Simulation summary

4H-SiC (P63mc), F on C's site next to Sc on Si's site
functional: r²SCAN
E(+2/+1) - E_VBM: 1.02 eV
E(+1/0) - E_VBM: 1.25 eV
E(0/-1) - E_VBM: 2.37 eV

F₂Mg₂O₃Se (Pnma, orthorhombic), N_O defect, 4c site (0.16, 0.25, 0.1)
functional: r²SCAN with HSE06 band edges
E(+1/0) - E_VBM: 0.45 eV
E_CBM - E(+1/0): 6.36 eV
E(0/-1) - E_VBM: 3.00 eV
E_CBM - E(0/-1): 3.81 eV

Bi₂Mg₂Sr (P-3m1, trigonal), Te_Bi defect
functional: HSE06
E(+1/0) - E_VBM: 1.13 eV
E_CBM - E(+1/0): 0.00 eV

B₂BaSe₆ (Cmce, orthorhombic), Cl_Se defect, Wyckoff position 16g (0.21, 0.19, 0.59)
functional: HSE06
E(+1/0) - E_VBM: 1.02 eV
E_CBM - E(+1/0): 1.70 eV
E(0/-1) - E_VBM: 1.04 eV
E_CBM - E(0/-1): 1.67 eV